## Ga2SrS4 (space group Cccm)
r2SCAN results
enthalpy of formation: -1.4 eV/atom

## Mo12GeSi3 (space group Pmmm)
r2SCAN results
enthalpy of formation: -0.3 eV/atom